DFT results

We ran PBEsol on Zn3Pt3Si2 (Pmmm) (at 4 GPa) and found that its density of states within about 0.2 eV of the Fermi level is 0.289 states/eV per atom.